DFT results

| Crystal | System | Functional | Closest F···Mo contact, F of the molecule to Mo of the surface [angstrom] | Mo height of the precursor above the pristine layer's top heavy atom [angstrom] | net Bader charge on the adsorbed molecule [e] |
|---|---|---|---|---|---|
| clean (110) facet of Mo | MoF6 adsorbed on a full inhibitor layer of (dimethylamino)trimethylsilane (bound by SiMe3(NMe2) → SiC5H14N* + ½ H2; 2.0 per nm²), less one molecule per cell,, supercell area of 1.54 nm² | r2SCAN+rVV10 | 2.08 | -1.3 | -1.66 |